{"compound": "Rh4NiSi2", "space_group": "R-3m", "system": "(0001) face, t_film = 13.1 Å", "method": "DFT-HSE06", "remark": "doubtful: it includes the strain energy of another functional's geometry", "surface energy [J m-2]": 1.1}
{"compound": "La5PtZn4", "space_group": "P4/mmm", "system": "(110) face, t_film = 10.4 Å", "method": "HSE03", "remark": "doubtful: it includes the strain energy of another functional's geometry", "surface energy [J m-2]": 0.8}